Simulation summary

crystal; functional; remark; result
tetragonal molybdenum monoboride; r2SCAN + spin-orbit coupling + Boltzmann transport; the same calculation in r2SCAN missed its lab check; "a-axis phonon-limited resistivity at 295 K 12.4 μΩ cm; electrical resistivity due to phonon scattering at 295 K, current along c 16.7 μΩ cm; average electrical resistivity over crystal directions at 295 K, phonon scattering only 13.6 μΩ cm"
rock-salt lutetium monosulfide; RPBE + Boltzmann transport; "the same calculation in r2SCAN missed its lab check; the phonons aren't converged"; "electron-phonon resistivity ρ_e-ph at T = 295 K 34.7 μΩ cm; electron-phonon resistivity ρ_e-ph at T = 373 K 43.9 μΩ cm"